DFT results

compound; case; method; remark; mean F-Si ICOHP (added F bonded to 1 Si) [eV]; mean F-Si bond order ICOBI (added F bonded to 1 Si)
SiO₂(0001) α-quartz surface bearing 9.7 F atoms per square nanometre, after each of 0.7 O atoms per square nanometre was swapped for 2 F atoms; lateral cell area of 1.44 nm²; r2SCAN+rVV10; from a provisional projection; -9.21; 0.68
initially bare 4H-SiC(112̄0) after adsorption of 7.5 F per nm²; lateral cell area of 1.07 nm²; r2SCAN+rVV10; from a provisional projection; -8.88; 0.68